First-principles data

compound & symmetry & case & theory & remark & vertical optical emission energy, defect to valence band, charge 0 before capture [eV] & E$_{abs}$ for hole photoemission to the valence band from q = +1 (vertical) [eV] \\
\hline
monoclinic hafnium oxide & P2$_1$/c & (V$_{\mathrm{O}}$–Sn$_{\mathrm{Hf}}$) defect complex, on the O site with 3 Hf neighbours at a mean 2.08 Å, net spin 1 μB at charge +1 and 0 μB at charge 0 & HISS & one charge is never the lowest (negative U); the host also self-traps holes; such values missed their lab check & 1.90 & 4.88 \\